Calculated properties

We ran r²SCAN+SOC on Sn5SeTe4 (R-3m) and found that its formation energy from the elements is -0.27 eV/atom.
When Zr2N2S (I4/mmm) is calculated with HSE06, the theoretical minimum direct energy gap is 2.108 eV.
When V2CIn (P63/mmc) is calculated with r²SCAN, the theoretical density is 7.174 g/cm3, the mean distance to the closest neighbouring atom is 2.248 Å, the a-axis length is 3.006 Å, the lattice constant c is 13.53 Å and the mean distance between the indium site and the 12 closest atoms is 2.957 Å.
We ran PBEsol on thortveitite-type scandium digermanate (under biaxial strain of +1.5% in the (100) plane) (remark: without LO-TO splitting) and found that its maximum zone-center phonon frequency (no LO-TO splitting) is 983 1/cm.
When CuS (copper(II) sulphide) (F-43m) is calculated with LDA, the theoretical bandgap is 0.00 eV.
We ran HSE06 on OsO2 (osmium(IV) oxide) (P42/mnm) and found that its theoretical bandgap is 0.00 eV.
When TiAs (titanium monoarsenide) (P-6m2) is calculated with HSE06, the mean density of states in a window of roughly ±0.2 eV centred on EF is 0.207 states/eV per atom, the spin polarization near EF is 18.24 % and the maximum spin magnetic moment on a single atom is 0.716 μ_B.
When Nb2Co (I4/mcm) (under biaxial strain of +3% in the (110) plane) is calculated with r²SCAN+rVV10, the mean density of states in a window of roughly ±0.2 eV centred on EF is 0.828 states/eV per atom, the E_strained − E_unstrained is 18.13 meV atom⁻¹ and the average in-plane stress (σxx + σyy)/2 (tensile > 0) is 6.058 GPa.
When CoAlSi (F-43m) is calculated with LDA, the formation energy from the elements is -0.51 eV/atom.
We ran DSH on Ge2S3Se (Pm) and found that its theoretical bandgap is 1.10 eV.
When Y3Sc2AlN6 (P4/mmm) is calculated with PBEsol, the G_Hill is 137.4 GPa, the E_Hill is 330.6 GPa, the elastic stiffness constant C11 is 367.0 GPa, the elastic stiffness constant C12 is 85.85 GPa, the elastic stiffness constant C13 is 97.94 GPa and the elastic stiffness constant C33 is 368.8 GPa.
When CsSiO6I (P312) is calculated with PBEsol, the theoretical minimum direct energy gap is 2.948 eV.
We ran PBEsol on ScIn2AlN4 (R-3m) and found that its min. optical phonon freq. at Γ (imag. as negative) is 93.61 1/cm, its direction-averaged optical dielectric constant is 8.395, its average lattice thermal conductivity at room temperature is 6.832 W m-1 K-1, its lattice thermal conductivity perpendicular to the c axis at room temperature is 7.455 W m-1 K-1, its c-axis lattice thermal conductivity at room temperature is 5.587 W m-1 K-1 and its lattice thermal conductivity (κxx + κyy + κzz)/3 at room temperature with one isotope per element is 6.837 W m-1 K-1.
When Pd2AuZn3 (P4/mmm) (at 10 gigapascals) is calculated with LAK, the theoretical bandgap is 0.00 eV.
We ran HSE06 on FrScSe2 (P63/mmc) and found that its min. optical phonon freq. at Γ (imag. as negative) is 34.75 1/cm.
We ran PET-OMat-S (machine-learned potential) on Ga4P2AsSb (P3m1) (remark: without LO-TO splitting) and found that its maximum zone-center phonon frequency (no LO-TO splitting) is 338 1/cm.
When Nb2VCu2 (Fmmm) is calculated with PET-OMAD-S (machine-learned potential), the atomic volume is 14.3 A^3/atom.
When D022-Mn3Ga (I4/mmm) (+2% uniaxial strain parallel to [001]) is calculated with r²SCAN, the mean strain normal to the load axis is -0.532 %.
When GaAlN2 (P-4m2) (at 10 GPa) is calculated with PET-MAD-S 1.6+D3(BJ) (machine-learned potential), the average lattice thermal conductivity at room temperature is 143.2 W m-1 K-1, the lattice thermal conductivity perpendicular to the c axis at room temperature is 163.1 W m-1 K-1, the c-axis lattice thermal conductivity at room temperature is 103.5 W m-1 K-1 and the lattice thermal conductivity (κxx + κyy + κzz)/3 at room temperature with one isotope per element is 157.0 W m-1 K-1.
We ran PBEsol on RbFeF6 (R-3m) and found that its incompressibility is 15 GPa.
When NbTaRu4 (Amm2) is calculated with SevenNet-l3i5 (machine-learned potential) (remark: doubtful: the cell and its end members may not have kept one structure), the mixing energy relative to NbTa5 and NbRu5 in the Cmmm structure is -167.3 meV atom⁻¹.
We ran HSE06 on CaMgTl2Cl6 (R-3) and found that its atomic volume is 27.6 A^3/atom.
We ran PET-OMat-S (machine-learned potential) on Nb6TiPt (Pm-3) and found that its G_Hill is 52.34 GPa, its E_Hill is 142.0 GPa, its elastic stiffness constant C11 is 270.5 GPa, its elastic stiffness constant C12 is 111.8 GPa, its elastic stiffness constant C44 is 39.38 GPa and its νH is 0.356.
We ran DD-r²SCANH on ullmannite-type IrSbSe (P213) and found that its theoretical bandgap is 1.75 eV.
We ran PBEsol on MoRu3Ge2 (P4/mmm) and found that its formation energy from the elements is -0.19 eV/atom.
When ZnTlAlSe3Te (P1) ((001) in-plane biaxial strain of -1.5%, no out-of-plane cell relaxation) is calculated with HSE06, the min. optical phonon freq. at Γ (imag. as negative) is 57.43 1/cm.
We ran PBEsol on Nb5VMo2 (C2) (-3% uniaxial strain along [100]) (remark: without LO-TO splitting) and found that its maximum zone-center phonon frequency (no LO-TO splitting) is 255 1/cm.
When LaBS3 (C2/m) is calculated with PET-OMAD-S (machine-learned potential), the atomic volume is 19.3 A^3/atom.
When Fe2Co3Ni (P4mm) is calculated with PBEsol, the mean density of states in a window of roughly ±0.2 eV centred on EF is 1.003 states/eV per atom, the spin polarization near EF is -53.49 %, the G_Hill is 82.57 GPa, the E_Hill is 220.0 GPa, the elastic stiffness constant C11 is 399.6 GPa and the elastic stiffness constant C12 is 83.86 GPa.
We ran LDA on ZrCuPdAl (F-43m) and found that its mean density of states in a window of roughly ±0.2 eV centred on EF is 0.390 states/eV per atom and its ⟨vF⟩ is 4.461 10⁵ m/s.
We ran PBEsol on Ba2AlBiO6 (Fm-3m) and found that its atomic volume is 13.3 A^3/atom.
We ran HSE06 on SrHfCoAs2 (I-4m2) and found that its theoretical bandgap is 0.00 eV.